First-principles data

AlGeSe (R-3m, no. 166)
functional: HSE06+D3
calculated direct gap E_g^dir: 1.55 eV
bandgap calculated with spin–orbit coupling (SOC): 1.17 eV
crystal density: 4.23 g/cc
decomposition energy (negative if stable): 15 meV/atom

wurtzite MgTe (P63mc)
functional: an optimally tuned hybrid with spin-orbit coupling
calculated E_gap: 4.18 eV
experiment: band gap 3.49 eV (β, wurtzite, direct)

intermetallic TaOsIr2 (Cmcm, no. 63)
functional: r²SCAN
v_F (rms): 4.27 10⁵ m/s
plasma frequency ω_p along a: 4.17 eV
plasma frequency ω_p along b: 4.74 eV
ħω_p,c: 4.74 eV

(101)-oriented intermetallic YCoAl surface (Pnma, no. 62)
functional: RPBE
remark: on (101), next to Al, Co and Y
RPBE dissociative adsorption energy of N2 (adjacent fragments): -2.15 eV

(001)-oriented intermetallic Sc4Ir5Ga surface (P4/mmm, no. 123)
functional: r²SCAN
vacuum work function: 4.73 eV

K2PtAg3 (P63/mmc)
functional: r2SCAN+rVV10
elastic shear modulus: 26 GPa
elastic modulus: 67 GPa

(010)-oriented CuAsTe surface (Pnma, no. 62)
functional: r²SCAN
vacuum work function: 5.03 eV

pyrite-type MgSe2
functional: r2SCAN+rVV10
bulk modulus B_0: 57 GPa

strontium protactinium oxide (Sr2Pa2O7) (Fd-3m, no. 227), (111) surface plane
functional: r²SCAN
remark: may be polar
surface formation energy: 1.03 J/m^2

Zr3HfSr2Ba2O12 (Pm, no. 6)
functional: r²SCAN
crystal density: 6.33 g/cc
decomposition energy (negative if stable): 12 meV/atom
cohesive energy (E_coh): 6.86 eV per atom

RaO (P63/mmc)
functional: r²SCAN
crystal density: 7.33 g/cc
decomposition energy (negative if stable): 39 meV/atom
cohesive energy (E_coh): 4.64 eV per atom

manganese iron silicide (Mn2Fe7Si3) (P21/m, no. 11)
functional: r²SCAN
magnetization M: 1.89 μ_B/atom